r2SCAN meta-GGA predicts that the metal atom (of those within 4 Å) whose 1s level changes most at an O vacancy (charge +2) in melt-quenched amorphous InGaZnO$_4$ (quench rate 3 K/ps) (remark: such values missed their lab check; a learned potential made the glass; some sites include a lasting rearrangement of the glass) has an arithmetic mean of the unsigned ⁶⁷Zn quadrupole couplings C_Q (eQV_zz/h) at 11 such zinc sites of 38.1 MHz, a min abs(C_Q) of ⁶⁷Zn over 11 sites where the atom is Zn of 19.8 MHz, a ⁶⁷Zn C_Q magnitude (max of 11 Zn sites) of 54.8 MHz, a SD (1σ) of abs(C_Q) for ⁶⁷Zn over 11 Zn sites of 12.6 MHz, a size of the quadrupole coupling C_Q of ⁶⁷Zn (mean over the 4 sites where it's bonded to 3 O) of 52.0 MHz and a size of the quadrupole coupling C_Q of ⁶⁷Zn (mean over the 7 sites where it's bonded to 4 O) of 30.1 MHz.
r2SCAN meta-GGA predicts that the metal atom (of those within 4 Å) whose 1s level changes most at an O vacancy (charge +2) in amorphous 5:1:3 indium-gallium-zinc oxide (remark: such values missed their lab check; a learned potential made the glass; most sites include a lasting rearrangement of the glass) has an arithmetic mean of the unsigned ⁶⁷Zn quadrupole couplings C_Q (eQV_zz/h) at 6 such zinc sites of 45.5 MHz, a min abs(C_Q) of ⁶⁷Zn over 6 sites where the atom is Zn of 18.3 MHz, a ⁶⁷Zn C_Q magnitude (max of 6 Zn sites) of 56.2 MHz and a SD (1σ) of abs(C_Q) for ⁶⁷Zn over 6 Zn sites of 13.9 MHz.
HSE06 on r2SCAN geometries gives the nearest metal to an H on metal at interstitial H (charge -1) in a-InZnO (In:Zn = 1:2) (remark: such values missed their lab check; a learned potential made the glass; some sites may ionize in a larger cell; some sites aren't minima in HSE06; some sites include a lasting rearrangement of the glass; most sites probably have a lower form) an arithmetic mean of the unsigned ⁶⁷Zn quadrupole couplings C_Q (eQV_zz/h) at 7 such zinc sites of 21.2 MHz, a min abs(C_Q) of ⁶⁷Zn over 7 sites where the atom is Zn of 16.5 MHz, a ⁶⁷Zn C_Q magnitude (max of 7 Zn sites) of 29.1 MHz and a SD (1σ) of abs(C_Q) for ⁶⁷Zn over 7 Zn sites of 4.3 MHz.